Compound	Symmetry	System	Method	Specific surface energy [J/m2]
BiGaO2	R-3m	(01-12) surface	DFT-r2SCAN	0.18
Ca2LaBiTe2	P-3m1	(01-14) surface	r2SCAN+rVV10	0.51
Sc₆Ti₂O₁₃ (100)	Amm2	-	DFT (LDA)	1.21
ordered Sr₀.₅Ca₀.₅In₂SbAs (101̄)	P2₁/m	-	r2SCAN+rVV10	0.62
ScTi2Ru3	P4/mmm	(101) surface	DFT-PBEsol	2.79
LaSnF (113)	P4/nmm	-	DFT-r2SCAN	0.45
Mo₃Re₄Al (321)	Im3̄m	-	DFT-PBEsol	3.32
La₆In₂B (111)	Fm3̄m	-	DFT-r2SCAN	0.67